r2SCAN meta-GGA predicts that LiS2Sc (R-3m) has a mass density of 2.69 g/cm^3 and a cohesive energy of the solid of 4.90 eV/atom.
BEEF-vdW predicts that O2RbSc (R-3m) has a mass density of 4.43 g/cm^3.
VASP (PBE) gives Mg2Cd2Se3Te on In2PAs at −0.6% strain, cation first, with As–Zn pairs (remark: positive if it keeps its carrier in the second material) a valence band discontinuity of 0.860 eV and a CB offset of 0.197 eV.
r2SCAN meta-GGA predicts that the (001) facet of In3Rh (P4_2/mnm) has a specific surface energy of 0.87 J/m².
r2SCAN+rVV10 predicts that NaCaScBr6 (Fdd2) (metal: Na) has a reduction potential vs. Na of 1.21 V, a Q_red (first step, Na uptake) of 23 mAh/g, an anodic limit vs. Na of 3.60 V and a specific capacity for sodium removal in the first oxidation step of 46 mAh/g.
HSE06 hybrid DFT predicts that FNO4Th3 (P3m1) has a formation energy per atom of -3.66 eV/atom.
Our DFT code (r2SCAN) gives sodium-doped SnSe with a dopant concentration of 10^19.95 cm⁻³, grown at 200 °C and anion share 1 a log₁₀ of the hole density in cm⁻³ of 19.95, an acceptor ionization energy E_A of 0.00104 eV, a log₁₀ of the concentration of compensating charges in cm⁻³ of 12.86 and a supersaturation Δμ of 0.0961 eV.
VASP (PBEsol with hybrid band edges) gives ZnO grown in a hydrogen ambient (10^0 bar, 1050 °C, anion share 0.97) with Li at a doping level of 10^18 cm⁻³ and given a post-growth anneal at 1000 °C (remark: hydrogen from H2 or its compound with the anion, whichever gives it the lower chemical potential) an acceptor ionization energy E_A of 0.400 eV.
r2SCAN+rVV10 predicts that the (101) facet of CaHNiSi (Pnma) (no spin) has a specific surface energy of 0.97 J/m².
r2SCAN meta-GGA predicts that CuInLa (P-62m) has a mass density of 7.46 g/cm^3, an energy relative to competing phases of -7 meV atom⁻¹, a cohesive energy of the solid of 3.87 eV/atom and a density of states at the Fermi level of 0.56 per eV per atom.
optB86b-vdW gives CdCuI3 (R-3m) a mass density of 5.79 g/cm^3.
r2SCAN meta-GGA gives B4HfRh3 (P6_3/m) a mass density of 10.31 g/cm^3, an energy relative to competing phases of 90 meV atom⁻¹, a cohesive energy of the solid of 6.52 eV/atom and a density of states at the Fermi level of 0.26 per eV per atom.
r2SCAN+rVV10 gives BeP2Th (I-42d) a formation energy per atom of -0.87 eV/atom.
RPBE predicts that the (110) facet of AlCa2Ni2 (C2/c) has a dissociative adsorption barrier of gas-phase N2 (RPBE) of 0.76 eV, an activation barrier E_a for N2(ads) dissociation calculated with the RPBE functional of 1.41 eV, a transition-state energy E_TS for dissociative adsorption of N2 with the RPBE functional of 0.76 eV, a RPBE molecular adsorption energy of N2 of -0.65 eV and a DFT-RPBE energy of side-by-side N2 dissociation products of -0.17 eV.
r2SCAN meta-GGA predicts that CGaTi2 MAX phase has a mass density of 5.41 g/cm^3, an energy relative to competing phases of -18 meV atom⁻¹, a cohesive energy of the solid of 5.81 eV/atom and a density of states at the Fermi level of 0.31 per eV per atom.
r2SCAN meta-GGA predicts that Si: the Si(001) surface with 1 B, 1 Cl and 2 H added, structure ddaa42 has an energy change from the start of -4.32 eV.
r2SCAN with spin-orbit coupling predicts that K3RbSe4 (C2) has a r2SCAN VBM valley splitting of 0.000 meV.
DFT (PBE) predicts that BBaN2Na (Cmcm) has an atomic volume of 17.7 Å3/atom.
r2SCAN meta-GGA predicts that dysprosium borate (DyBO3) (P-1) (remark: 4f moments left out) has a magnetic moment of 0.00 Bohr magnetons per atom.
r2SCAN meta-GGA gives Ge2PbRh3 (P2_1/c) a formation energy per atom of -0.45 eV/atom.
r2SCAN+rVV10 gives CaGe2P2 (R-3m) a theoretical band-gap energy of 0.00 eV.
VASP (PBEsol) predicts that niobium-doped WS2 with a dopant concentration of 10^20.4 cm⁻³, grown at 700 °C and anion share 1 has a log₁₀ of the hole density in cm⁻³ of 20.40 and a supersaturation Δμ of -0.105 eV.
r2SCAN+rVV10 predicts that CaBeO2 (I-42d) has a formation energy per atom of -2.97 eV/atom.
r2SCAN meta-GGA predicts that Li3GdSi2 (P-3m1) has a maximum local magnetic moment of 7.12 μ_B, a volume magnetization μ_0M of 0.00 T, a magnitude of the spin polarization at the Fermi level of 0.0 % and a ferromagnetic stabilization energy relative to the lowest competing magnetic order of -13 meV per magnetic atom.